crystal  system  theory  clamped-ion e33 [C/m²]  e33^int [C/m²]  frozen-ion elastic constant C33 [GPa]
wurtzite AlN with Y on 16.7% of the cation sites  (0001) film at -1% biaxial strain, one quasi-random Al40Y8N48 cell, single domain  r2SCAN+rVV10  -0.55  2.14  422
wurtzite AlN with 12.5% B and 12.5% Gd on the cation sublattice  unstressed single-domain crystal, disorder represented by a single Al36B6Gd6N48 quasirandom cell  r2SCAN+rVV10  -0.55  2.11  440